Simulation summary

zinc-blende InP [F-43m], As on In's site, charge +1, spin 1/2, about Td symmetry, nucleus: P with 1 As at 2.47 Å and 3 In at 2.60 Å, with the most spin, mean of 4 alike; DD-PBE0 on HSE06 geometries (remark: the isotropic part lacks core polarization); ³¹P isotropic hyperfine interaction a_iso: 212 MHz; anisotropic part of the ³¹P hyperfine tensor, (A∥ − a_iso)/2: 52.5 MHz
hydrogen interstitial near the heterointerface of an amorphous ZrO2 film on amorphous Al2O3, 4.2 Å inside a-ZrO2 from interface 2, coordinated by 1 O (q = +1) or 2 Zr (q = -2); TASK (remark: one site in one model; the H stays a proton, with its electrons on the stack's own atoms; the same calculation in HSE06 missed its lab check); defect effective U parameter centered on charge state 0: -2.03 eV; defect effective U parameter centered on charge state -1: 2.28 eV
germanium [Fd-3m, no. 227], ordered substitutional alloy with Sb occupying 1/16 of the Ge sites, neutral Ge15Sb supercell, space group R3m; r²SCAN (remark: good to about 1 Å³); volume change per Sb atom relative to the pure host: 17.0 Å3
hydroxylated anatase TiO2(001), with 4.7 terminal OH per nm², surface O atom (bonded to Ti, and to Ti of the adsorbate; 0.3 Å above the adsorbate-free surface's top heavy atom) beside the adsorbed product of the step O-H* + Ti(OEt)4 → O-Ti(OEt)3* + EtOH, coverage 0.78 per nm²; r2SCAN ΔSCF on r2SCAN+rVV10 geometries (remark: its lab check passed, but had no case like this; the real surface's full reconstruction is left out; the product may have lower forms); O 1s core-level binding energy (CLBE, from the surface's pre-adsorption vacuum level, aligned to one measured peak): 535.38 eV; O 1s chemical shift referenced to the substrate's own O 1s line: -0.28 eV; ΔBE_initial(O 1s) vs. substrate peak: -0.50 eV; final-state term of ΔEB(O 1s) relative to the substrate peak: 0.22 eV